ordered Sc2S0.5Te2.5 in C2/m, (010) face, 7.8-Å-thick slab; HSE06 hybrid DFT; computed band-gap energy 0.80 eV
Ag7Cu2 in C2/m; PET-OMat-S (machine-learned potential); isotropic shear modulus μ (Hill approximation) 25.77 GPa; polycrystalline Young's modulus (Hill) 70.84 GPa; VRH Poisson's ratio 0.374; longitudinal wave speed c_L in a polycrystal 3.606 km s⁻¹; v_t (polycrystal) 1.616 km s⁻¹; θ_D from elastic constants 213.2 K
Ba3MnGe2O8 in P-3m1, neutral Ba vacancy (23-fold site), 28-atom cell; PBEsol+SOC; net spin magnetization integrated over the cell 8.001 μ_B; maximum site-projected spin moment 3.902 μ_B; maximum on-site orbital magnetic moment (absolute value) 0.028 μ_B
ordered Cd0.2Zn0.8Se0.2S0.6Te0.2 in C2; HSE06 hybrid DFT; computed band-gap energy 1.42 eV
Co6Pd in R-3m, Ni on the Co site (site 1 of 3), dopant: Ni, 16.7%; PBEsol+DMFT; maximum long-time d-shell magnetic moment in the paramagnetic phase 1.281 μ_B; largest equal-time local magnetic moment of any d shell 1.775 μ_B
Hf4TiW in Amm2; WC; density of states N(E) averaged over approximately E_F ± 0.4 eV 1.317 states/eV per atom; formation energy referenced to the Cmmm phases of Ti5W and Hf5W 31.77 meV atom⁻¹
Mn2NiO8 in P-3, atomically thin sheet, 3 monolayers; rVV10; computed band-gap energy 0.43 eV
CuBC4N4 in P-43m, Ga substituting for B, 1 in 4; HSE06 hybrid DFT; computed widest gap in the density of states around E_F 4.696 eV; computed highest occupied to lowest unoccupied eigenvalue gap 4.696 eV
Zr6CuAs2, (10-10) slab, ≈13-Å-thick layer with the outermost Zr substituted by Nb, indices in the ordered crystal's lattice basis; DFT (PBEsol); workfunction 3.91 eV
BaCaPt in P4/nmm, (101) surface, 12.2 Å film; DFT (PBEsol) (remark: doubtful); density of states N(E) averaged over approximately E_F ± 0.2 eV 0.491 states/eV per atom
ordered Sr0.5Ca0.5MoO4 in I-4; DFT-LDA; θ_D from elastic constants 396.2 K
ScAuGa in P-62m; r2SCAN meta-GGA; ΔH_f -0.81 eV atom⁻¹
ordered In0.4Al0.6Sb in Imm2, (100) face, 8.9-Å-thick slab; SCAN+rVV10; conduction band minimum below the vacuum level 3.99 eV
ordered Cd0.25Hg0.375Zn0.375S in P-4; RS-DDH; computed widest gap in the density of states around E_F 1.740 eV; computed highest occupied to lowest unoccupied eigenvalue gap 1.740 eV
Sr2LaIr6Si6 in Fmmm; N12 (remark: doubtful: it includes the strain energy of another functional's geometry); formation energy referenced to the I4/mmm phases of SrIr2Si2 and LaIr2Si2 -2.002 meV atom⁻¹
RbKNaSb in F-43m, (110) surface, 11.5 Å film; WC; ionization potential 2.14 eV
SrZn2Al5 in Immm; r2SCAN meta-GGA; V/N 19.1 Å³ per atom
scandium monosulphide in P63/mmc, (11-20) face, 5.4-Å-thick slab; DFT-LDA; workfunction 3.23 eV
ordered In0.375Ga0.25Al0.375As in Cm, neutral vacant In site (site 2 of 3), 48-atom host supercell, chemical potentials taken from the elemental phases; DFT (PBEsol) (remark: doubtful); E_form 2.88 eV
CaZnSi in P63/mmc, Li on the Zn site, sublattice concentration 1/8; DFT (PBEsol); density of states N(E) averaged over approximately E_F ± 0.4 eV 0.243 states/eV per atom
MoVPt2Se8 in P2, sheet, 1 layer; r2SCAN meta-GGA (remark: doubtful); conduction band minimum below the vacuum level 5.11 eV
MoPt9Cu2 in P4/mmm, neutral Pt-on-Cu antisite, 48-atom cell; r²SCAN+D3(BJ)-ATM; density of states N(E) averaged over approximately E_F ± 0.4 eV 0.945 states/eV per atom
AuAl in Pnma, Ga on the Au site, dopant: Ga, 12.5%; r2SCAN meta-GGA (remark: doubtful: the cells may differ in a second way, such as a distortion that only some of them made, so their differences needn't come from the stated change); density of states N(E) averaged over approximately E_F ± 0.4 eV 0.231 states/eV per atom
SnGe2Si4 in Imm2, neutral Ge-on-Sn antisite defect (next to 2 Ge and 2 Si), 28-atom host supercell, chemical potentials taken from the elemental phases; r2SCAN meta-GGA; E_form -0.34 eV